| crystal | symmetry | theory | remark | result |
|---|---|---|---|---|
| La1 Ni1 Ru1 Sn2 | I$\bar{4}$m2, no. 119 | hybrid DFT (HSE06) | without LO-TO splitting | top zone-centre optical mode 247 1/cm |
| Cd1 Ni1 Si2 Y1 | I$\bar{4}$m2, no. 119 | DFT (PBEsol) | - | electronic density of states near the Fermi level (within about 0.2 eV) 0.236 states/eV per atom; Voigt–Reuss–Hill shear modulus 61.58 GPa; Young's modulus (Voigt–Reuss–Hill average) 157.2 GPa; C$_{11}$ 178.5 GPa; C$_{12}$ 76.83 GPa; C$_{13}$ 83.78 GPa |